With rev-vdW-DF2, we obtain for the transition state for C diffusion into Co/Si-terminated CoSi(100) (1.3 × 10¹⁴ C atoms/cm², between the preferred subsurface site in the top 2.15 Å and the preferred site 2.15–4.3 Å deep) a vibrational frequency of C in the fixed host (lower of two modes across the path) of 470 cm⁻¹ and a vibrational frequency of C in the fixed host (higher of two modes across the path) of 650 cm⁻¹.
Calculations on an extra C atom in amorphous Ta36Si14N50 (in one cell, at the highest saddle of the easiest endless path, with nearby atoms N 1.37, Ta 2.05, Ta 2.15, Ta 2.43 Å away) with r2SCAN (remark: a learned potential made the glass; no mode is imaginary here, as the unstable one also moves the host) yield a vibrational frequency of C in the fixed host (lowest of three modes) of 302 cm⁻¹, a vibrational frequency of C in the fixed host (middle of three modes) of 733 cm⁻¹ and a vibrational frequency of C in the fixed host (highest of three modes) of 996 cm⁻¹.
With rev-vdW-DF2, we obtain for the transition state for diffusion of C into the Pd(100) surface (1.6 C atoms/nm², between its most stable site up to 2.15 Å deep and that 2.15 to 4.3 Å deep) a vibrational frequency of C in the fixed host (lower of two modes across the path) of 635 cm⁻¹ and a vibrational frequency of C in the fixed host (higher of two modes across the path) of 742 cm⁻¹.
Calculations on an extra C atom in amorphous W2N (in one cell, at the highest saddle of the easiest endless path, with nearby atoms W 2.04, W 2.05, W 2.09, W 2.13, W 2.50 Å away) with r2SCAN (remark: a learned potential made the glass; no mode is imaginary here, as the unstable one also moves the host) yield a vibrational frequency of C in the fixed host (lowest of three modes) of 135 cm⁻¹, a vibrational frequency of C in the fixed host (middle of three modes) of 678 cm⁻¹ and a vibrational frequency of C in the fixed host (highest of three modes) of 728 cm⁻¹.
With rev-vdW-DF2, we obtain for interstitial carbon just below the silicon-terminated (111) surface of C54-phase TiSi2 (axes a < b < c, 1.5 C atoms/nm², most stable site 2.15 to 4.3 Å deep) (remark: the clean surface is partly reconstructed) a vibrational frequency of C in the fixed host (lowest of three modes) of 321 cm⁻¹, a vibrational frequency of C in the fixed host (middle of three modes) of 469 cm⁻¹ and a vibrational frequency of C in the fixed host (highest of three modes) of 568 cm⁻¹.
Calculations on the transition state for C diffusion into Rh(100) (1.7 × 10¹⁴ C atoms/cm², between the preferred adsorption site and the preferred site up to 2.15 Å below the surface) with rev-vdW-DF2 yield a vibrational frequency of C in the fixed host (lower of two modes across the path) of 448 cm⁻¹ and a vibrational frequency of C in the fixed host (higher of two modes across the path) of 826 cm⁻¹.
Calculations on subsurface interstitial C under the stepped Mo(321) surface (1.8 C atoms/nm², most stable site 2.15 to 4.3 Å deep) with rev-vdW-DF2 yield a vibrational frequency of C in the fixed host (lowest of three modes) of 510 cm⁻¹, a vibrational frequency of C in the fixed host (middle of three modes) of 516 cm⁻¹ and a vibrational frequency of C in the fixed host (highest of three modes) of 874 cm⁻¹.
With rev-vdW-DF2, we obtain for the transition state for C diffusion into Ta(110) (1.6 × 10¹⁴ C atoms/cm², between the preferred subsurface site in the top 2.15 Å and the preferred site 2.15–4.3 Å deep) a vibrational frequency of C in the fixed host (lower of two modes across the path) of 650 cm⁻¹ and a vibrational frequency of C in the fixed host (higher of two modes across the path) of 676 cm⁻¹.
Calculations on the transition state for diffusion of C into the Ir(100) surface (1.7 C atoms/nm², between its most stable site on the surface and that up to 2.15 Å deep) with rev-vdW-DF2 (remark: the real surface reconstructs, unlike this one) yield a vibrational frequency of C in the fixed host (lower of two modes across the path) of 356 cm⁻¹ and a vibrational frequency of C in the fixed host (higher of two modes across the path) of 853 cm⁻¹.
Calculations on the saddle point for C migration into the Si-terminated (111) surface of NiSi2 (2.0 × 10¹⁴ C atoms/cm², between the preferred adsorption site and the preferred site up to 2.58 Å below the surface) with rev-vdW-DF2 yield a vibrational frequency of C in the fixed host (lower of two modes across the path) of 434 cm⁻¹ and a vibrational frequency of C in the fixed host (higher of two modes across the path) of 689 cm⁻¹.
Calculations on subsurface interstitial C under the Al-terminated RuAl(100) surface (1.4 C atoms/nm², most stable site 2.15 to 4.3 Å deep) with rev-vdW-DF2 yield a vibrational frequency of C in the fixed host (lowest of three modes) of 532 cm⁻¹, a vibrational frequency of C in the fixed host (middle of three modes) of 535 cm⁻¹ and a vibrational frequency of C in the fixed host (highest of three modes) of 855 cm⁻¹.